First-principles data

With GGA-PBEsol, we obtain for orthorhombic Ga₃Al₂AsNP₃ (C222₁) an effective mass of electrons of 0.19 m_e.
Calculations on monoclinic Ca₄Mg₂As₂BiSb (Cm) with GGA-PBEsol yield an effective mass of electrons of 0.29 m_e.
Calculations on B4PN3 (Imm2) with rev-vdW-DF2 yield an effective mass of electrons of 0.46 m_e.
Calculations on Sn4PtS5Se5 (Cm) with r2SCAN+D3(BJ) yield an effective mass of electrons of 0.41 m_e.
With GLLB-SC, we obtain for chalcopyrite cadmium silicon arsenide an effective mass of electrons of 0.07 m_e.
With r²SCAN, we obtain for BaH2TeO2F4 (Pmn21) (remark: doubtful) an effective mass of electrons of 2.38 m_e.
With GGA-PBEsol, we obtain for K2AgAuZrTe4 (C222) an effective mass of electrons of 0.51 m_e.
With HSE06+D3, we obtain for triclinic HgPF₆Br (P1) an effective mass of electrons of 0.46 m_e.